First-principles data

Mg3Y3IrPt2 [P-62m]
functional: MACE-MPA-0 (machine-learned potential)
elastic stiffness c44: 48.08 GPa
Poisson's ratio (Voigt–Reuss–Hill average): 0.324
polycrystalline longitudinal elastic wave velocity v_l: 3.950 km s⁻¹
transverse sound velocity v_t of the polycrystalline aggregate: 2.014 km s⁻¹
elastic-constant Debye temperature T_D: 242.4 K

BaMg2AgZn [I4mm]
functional: PET-MAD-S 1.6 (machine-learned potential)
elastic stiffness c44: 21.24 GPa
Poisson's ratio (Voigt–Reuss–Hill average): 0.334